formula, symmetry, method, result
AuNiLa3, #12, r²SCAN, E_f -0.47 eV atom⁻¹
PdLiRbF6, #149, r²SCAN, cell volume per atom 16.2 Å^3/atom
BiBa3Te2O9, #164, r²SCAN, resistivity–mean free path product along the worst axis 55.0 ×10⁻¹⁶ Ω m²
Ga4Pt4Y3, #71, r²SCAN, D(EF) with spin-orbit interaction 0.52 per eV per atom
Al3NbZr4, #12, r²SCAN, total magnetic moment per atom 0.00 Bohr magnetons per atom
CoMgF5, #15, r2SCAN+U, "b-axis hole mass mh,b 7.3 mₑ; hole mass 2° off the a-axis 10 mₑ"
CuPt12Hf3, #123, r²SCAN, D(EF) with spin-orbit interaction 0.52 per eV per atom; cohesion energy calculated with SO coupling 6.11 eV atom⁻¹
Al3ScTh2, #194, r²SCAN, ħω_p 2.55 eV; Fermi-surface rms average of vF 3.65 ×10⁵ m/s; interconnect figure of merit ρλ 29.3 ×10⁻¹⁶ Ω m²; minimum plasma frequency 2.52 eV; ħω_p (max) 2.60 eV; product of bulk resistivity and mean free path (ρ0λ) along the optimal axis 29.1 ×10⁻¹⁶ Ω m²